Calculated properties

## HfH on the mixed hafnium/nitrogen-terminated HfN (100) surface
rev-vdW-DF2 results
nearest-neighbour Hf_ads–N_surf distance: 2.07 angstrom
shortest bond from adsorbate Hf to surface Hf: 3.05 angstrom
nearest-neighbour H_ads–Hf_surf distance: 2.01 angstrom
Hf–H bond length in the adsorbate: 1.98 angstrom